Calculations on a (011̄5)-oriented surface of bismuth antimonide (BiSb) (space group #160) with r2SCAN+rVV10 yield a specific surface energy of 0.5 J m⁻².
Calculations on a (101̄2)-oriented surface of strontium beryllium oxide (SrBe₃O₄) (space group #190) with DFT-r2SCAN yield a specific surface energy of 1.4 J m⁻².
Calculations on GaSi₂P (space group #160) (temperature: 300) with DFT-HSE06 yield a κL along the highest-κL direction (BTE, HSE06, 300 K) of 70.13 W/m-K, an isotropic average of κl at 300 K in the absence of isotopic disorder (HSE06 Boltzmann transport calculation) of 69.19 W/m-K, a τ_4ph⁻¹/τ_tot⁻¹ for heat-carrying phonons at T = 300 K (HSE06, Boltzmann equation) of 5.9 %, a Λ50 at 300 K (phonon BTE, HSE06) of 433.5 nm, a HSE06 lattice thermal conductivity in the a direction at 300 K from the phonon BTE of 70.13 W/m-K and a lattice thermal conductivity κb at 300 K from HSE06 BTE calculations of 70.13 W/m-K.
With r2SCAN's bands fitted to HSE06's (with spin-orbit coupling), we obtain for mercury indium telluride (HgIn₂Te₄) (space group #111) (temperature: 600, bands: hse06, carriers: holes, doping: 19) a bandgap of the input band structure (HSE06 with SOC) of 1.11 eV.
Calculations on a (310)-oriented surface of molybdenum rhenium boride (MoRe₂B₆) (space group #63) with DFT-r2SCAN yield a specific surface energy of 3.3 J m⁻².
With an index that was given by hand, we obtain for LiY6Al3S14 (space group P3) (gap: HSE06, wavelength: 193, period: 100, width: 30, height: 150) (remark: with an index that was given by hand) a WGP extinction ratio at 193 nm of 51.8 dB, a wire-grid transmittance T at λ = 193 nm of 27 %, a Re(ñ) of the film at 193 nm of 2.24 and an imaginary part of the film's refractive index at 193 nm of 1.19.
With Meep, on r2SCAN with the gap of HSE06, we obtain for gold rhodium oxide (AuRhO₂) (space group #166) a WGP extinction ratio at 248 nm of 44.2 dB and a wire-grid transmittance T at λ = 248 nm of 40 %.
Calculations on CsLa2ZnTe4I (space group I4/mcm) (temperature: 900, bands: hse06, doping: 19) with Boltzmann transport with scattering in proportion to the density of states (r2SCAN's bands fitted to HSE06's, with spin-orbit coupling) yield a Seebeck coefficient α at 900 K for 10¹⁹ cm⁻³ electron doping with relaxation time τ ∝ 1/DOS of -272 uV/K and a p-type Seebeck coefficient S (10¹⁹ cm⁻³, 900 K, DOS-proportional scattering) of 373 uV/K.
Calculations on lithium silver aluminum telluride (LiAgAl₂Te₄) (space group #7) with DFT-r2SCAN yield a net magnetic moment μ of 0.0 μB per atom.
Calculations on LaBeSbO₅ (space group #15) with DFT-r2SCAN yield an electronic contribution to the dielectric constant from r2SCAN of 3.80.
With DFT-r2SCAN, we obtain for CaLaSiI₃ (space group #164) a ρ of 4.43 g/cm^3, an energy above the lowest-energy combination of other phases of 13 meV atom⁻¹, an E_coh per atom of 3.97 eV per atom and a DOS(EF) of 0.17 per eV per atom.
Calculations on Cd2ZnSe2S (space group Cmc21) with a thermal average over PBEsol's bands (fitted to HSE06's) yield an n-type conductivity effective mass from HSE06 bands of 0.151 m₀.
With r2SCAN, of the electrons alone, at long wavelengths, we obtain for Al₇BN₈ (space group #156) a double refraction of 0.029 and an index of refraction (n) of 2.081.
With DFT-r2SCAN, we obtain for Zr3Zn (space group P4/nmm) a formation energy of -0.1 eV per atom.
Calculations on As₂Te (space group #164) with G₀W₀@r2SCAN yield a G0W0 electron lifetime at 2 eV of 9.7 fs, a G0W0 electron inelastic mean free path at 2 eV of 12.0 nm, a G0W0 electron inelastic mean free path at 5 eV of 2.2 nm, a G0W0 hole lifetime at 2 eV of 7.5 fs and a G0W0 hole inelastic mean free path at 2 eV of 9.8 nm.
Calculations on the (101) surface of AgInSnSe4 (space group I-4) with r2SCAN+rVV10 (remark: may be polar) yield a specific surface energy of 0.6 J m⁻².
Calculations on Ni6Si2B (space group P-62m) with DFT-PBEsol yield a resistivity ρ at 300 K of 23 micro-ohm cm.
With DFT-r2SCAN, we obtain for Y₇O₆F₉ (space group #7) a calculated VBM–CBM gap of 5.5 eV.
Calculations on rubidium tantalum oxide (RbTaO₃) (space group #221) with DFT-r2SCAN yield a net magnetic moment μ of 0.0 μB per atom.
Calculations on a (001)-oriented surface of lithium aluminum silicide (LiAl₃Si₆) (space group #51) with DFT-r2SCAN yield a specific surface energy of 0.9 J m⁻².
With DFT-r2SCAN, we obtain for a (112)-oriented surface of nickel silicide (Ni₃Si₂) (space group #11) (no spin) a specific surface energy of 1.9 J m⁻².
With r2SCAN+rVV10, we obtain for hafnium chloride (HfCl₂) (space group #194) a ρ of 6.66 g/cm^3, an energy above the lowest-energy combination of other phases of 15 meV atom⁻¹ and an E_coh per atom of 4.97 eV per atom.
Calculations on NaBa4Be2Zr2B6O18ICl2 (space group P42nm) with DFT-r2SCAN yield an electronic contribution to the dielectric constant from r2SCAN of 3.11.
Calculations on a (0001)-oriented surface of Sc₄BeB₃O₂ (space group #187) with DFT-r2SCAN yield a specific surface energy of 1.7 J m⁻².